## O vacancy near the interface between amorphous Al2O3 and bixbyite In2O3(001), Al2O3 on top, 0.0 Å into the amorphous Al2O3 from interface 2
r2SCAN meta-GGA results
remark: one site in one model; shallow levels aren't counted; includes a wider rearrangement of the stack; a lower structure may be missing
stable charge state across the band gap of bixbyite In2O3: 2 e

## fivefold-coordinated site on GaF3(01-12), reaction Ga* + 3 F* + 2 Zn(C2H5)2(g) → Ga vacancy + GaF(C2H5)2(g) + 2 ZnF(C2H5)(g) at a top Ga atom (originally bonded to 5 F), 2.01 nm² cell
HSE06-D3(BJ)//r2SCAN+rVV10 results
remark: r2SCAN+rVV10 missed its lab check on which materials etch
overall reaction energy, normalized per atom removed: 3.35 eV

## Ru(cod)(CO)3 adsorbed on Ru(0001) precovered with 1.3 cod per nm², 1.59 nm² cell, cod: 1,5-cyclooctadiene
rev-vdW-DF2 results
remark: an adsorbed state may be short-lived
net Bader charge of the adsorbate: -1.68 e
work-function difference between the surface with and without the adsorbate: -0.03 eV
largest harmonic frequency of the adsorbed species: 3042 1/cm

## α-cristobalite SiO2(101) surface with 4.9 single silanol groups per nm², Cl atom (in Cl3HSW; bonded to W; accepting 2 H bonds from O; one of 3 alike) of the adsorbed product of the step O-WCl4* + H2S → O-WCl3(SH)* + HCl (earlier: WCl5 binds at O-H and loses Cl as HCl), coverage 0.61 per nm²
r2SCAN on r2SCAN+rVV10 geometries results
remark: the product may have lower forms
Cl Bader charge (ground state): -0.58 e
q_Bader(Cl) with the core hole (hole charge included): 0.06 e
Bader electron gain ΔN of the adsorbate in response to core ionization (overestimates the transferred charge): 0.15
highest minus lowest initial-state Cl 2p3/2 core-level shift (CLS) among like atoms: 0.37 eV

## silicon, defect pair of a Te substitutional and a Sb substitutional, net spin 0 μB at charge +1 and 1 μB at charge 0
HSE06 hybrid DFT results
remark: it has rearranged away from the named sites; depends on the cell's size; such values missed their lab check
emission linewidth at 0 K for hole capture by the 0 charge state: 0.07 eV

## Cl diffusion along the coincidence interface of Rh(111) with O-terminated α-quartz SiO2(0001), matched at 13:4 surface cells, rotated by 13.9°, SiO2 strained by -1.5% and -1.5%
RPBE results
remark: the same calculation in r2SCAN missed its lab check; an idealized interface
ΔE_sub of Cl relative to the most stable Cl state there: 0.49 eV

## V_O near the orthorhombic HfO2(100)/amorphous SiO2 interface, 5.7 Å into the orthorhombic HfO2 from interface 2, at a site bonded to 3 Hf
HISS results
remark: one site in one model; a metastable level in HSE06; the same calculation in HSE06 missed its lab check
ε(0/-1) − E_VBM (orthorhombic HfO2): 6.14 eV
ε(-1/-2) − E_VBM (orthorhombic HfO2): 6.08 eV

## adsorbate-free Cu (111) facet, Ru atom (bonded to 5 C, and to 2 Cu of the surface) of intact adsorbed tricarbonyl(1,3-cyclohexadiene)ruthenium, coverage 1.14 per nm²
r2SCAN ΔSCF on r2SCAN+rVV10 geometries results
remark: its lab check passed, but had no case like this; partly dissociated, with a bond stretched by over 18%; its calibration, in a metal, may not carry over; at best metastable, as a reacted form is lower; less sure for a transition metal in a compound
Ru 3d5/2 BE (vs. EF, one-point calibration to experiment): 280.33 eV